DFT results

| Compound | Space group | System | Theory | Remark | ΔE_f [eV/atom] | experiment |
|---|---|---|---|---|---|---|
| TiCu2 | Cmcm | - | PBEsol | - | -0.11 | - |
| 1T-HfS2 | - | - | rev-vdW-DF2 | - | -1.81 | - |
| HfTiSe4 | C2/m | sheet, 1 layer | LDA | doubtful: it includes the strain energy of another functional's geometry | -1.18 | - |
| H3 N1 O6 Sr2 | No. 189 | - | PBE+D3 | - | -1.72 | - |
| InGa5As2P4 | P1 | - | PBEsol | - | -0.33 | - |
| zinc-blende BP | F-43m | - | PET-OMAD-S (machine-learned potential) | - | -0.44 | formation enthalpy -29 kcal/mol (cubic, 295 K, from violet phosphorus) |
| Bi1 K1 Pb1 | No. 74 | - | LAK | doubtful: it includes the strain energy of another functional's geometry | -0.30 | - |
| ordered AlAs0.75P0.25 | No. 215 | - | PET-OMat-S (machine-learned potential) | - | -0.51 | - |
| Al2 Ti1 | No. 225 | - | SCAN | doubtful: it includes the strain energy of another functional's geometry | 0.26 | - |
| Ag3 In1 O2 | No. 51 | - | PBE | - | -0.18 | - |
| Ge2 Se1 Sn1 Te2 | No. 156 | - | PBEsol | doubtful: it includes the strain energy of another functional's geometry | -0.20 | - |
| Si5 Sn1 | No. 11 | - | PET-MAD-S 1.6 (machine-learned potential) | - | 0.08 | - |
| C2 Ta1 Ti1 | No. 123 | - | PET-MAD-S 1.6 (machine-learned potential) | - | -0.95 | - |
| Mo1 Nb1 S8 W2 | No. 187 | - | PBE+D3(BJ) | - | -1.01 | - |
| ordered InSe0.5S0.5 | No. 11 | - | LDA | doubtful: it includes the strain energy of another functional's geometry | -0.53 | - |
| Be1 Cd1 Te3 Zn1 | No. 9 | - | PBEsol | - | -0.36 | - |
| Al1 In1 N4 Sc2 | No. 65 | - | SCAN | - | -1.35 | - |
| La1 O1 Te1 | No. 64 | - | MACE-MPA-0 (machine-learned potential) | - | -2.50 | - |
| Ge1 Se2 | No. 164 | - | PBE | doubtful: it includes the strain energy of another functional's geometry | -0.13 | Ge1 Se2 (phase not stated): formation enthalpy -93.2 kJ/mol (single crystal, 298.15 K, mean of two discrepant calorimetric methods, uncertainty 12 kJ/mol, fluorine combustion) |
| Cd1 Hg1 S1 Te1 | No. 160 | - | PBE | doubtful: it includes the strain energy of another functional's geometry | -0.26 | - |
| Ge2 Li2 O6 Zn1 | No. 3 | - | PBE | - | -1.75 | - |
| Cl3 Cs1 Ti1 | No. 221 | - | RPBE | not the ground state; doubtful: it includes the strain energy of another functional's geometry | -1.49 | Cl3 Cs1 Ti1 (P63/mmc): formation enthalpy -245.7 kcal/mol |
| MgZnCl4 | C2/m | sheet, 1 layer | PET-MAD-S 1.6+D3(BJ) (machine-learned potential) | - | -1.76 | - |
| ordered Zr0.5Ti0.5Si | No. 31 | - | rev-vdW-DF2 | doubtful: it includes the strain energy of another functional's geometry | -0.83 | - |
| Hf1 S2 Se4 Sn2 | No. 8 | - | SevenNet-l3i5+D3(BJ) (machine-learned potential) | - | -0.75 | - |
| B4 C4 Ca1 Pb1 | No. 97 | - | SevenNet-0 (machine-learned potential) | - | -0.06 | - |
| As3 Ga2 In1 | No. 44 | - | PBE | doubtful: it includes the strain energy of another functional's geometry | -0.28 | - |
| Cd2 Hg3 Se2 Te3 | No. 44 | - | PBE | doubtful: it includes the strain energy of another functional's geometry | -0.29 | - |
| Ge2 Ni2 Sr1 | No. 139 | - | LDA | doubtful: it includes the strain energy of another functional's geometry | -0.57 | - |
| Ir3 Pd1 Si8 | No. 65 | - | MACE-MPA-0 (machine-learned potential) | - | -0.43 | - |
| ordered CdTe0.25Se0.75 | No. 215 | - | MACE-MPA-0 (machine-learned potential) | - | -0.59 | - |
| Au1 Hf4 Zn1 | No. 12 | - | BLYP | doubtful: it includes the strain energy of another functional's geometry | -0.28 | - |